{"formula": "Sr₃PbO₄", "sg": "#42", "xc": "HSE06", "theoretical VBM–CBM gap [eV]": 3.38}
{"formula": "YWN₃", "sg": "#15", "xc": "HSE06", "theoretical VBM–CBM gap [eV]": 3.38}
{"formula": "titanium dioxide", "sg": "#10", "xc": "HSE06", "theoretical VBM–CBM gap [eV]": 3.94, "measured": "TiO2 (anatase, I41/amd): band gap = 3.2 eV (bulk)"}
{"formula": "AuIrS₂", "sg": "#166", "xc": "HSE06", "theoretical VBM–CBM gap [eV]": 2.10}